First-principles data

initially bare W(110), then modified (added F: 7.1 per nm²), recoil ejection of WF2 from the surface, kick along the outward normal to the group WF2 as a whole with ligands that it shared with its neighbours, which has 10 W-W and 3 F-W bonds to the surface and whose W lies 1.55 Å below the highest atom, 0.85 nm² cell at 0 K, one trajectory after a recoil of 12.25 eV / r2SCAN molecular dynamics / rise of the WF2 (at 16.32 fs) 0.520 Å / rise of the WF2 (at 33.66 fs) 1.01 Å / rise of the WF2 (at 54.76 fs) 1.52 Å / rise of the WF2 (at 79.75 fs) 2.05 Å / rise of the WF2 (at 108.87 fs) 2.54 Å / rise of the WF2 (at 141.99 fs) 3.00 Å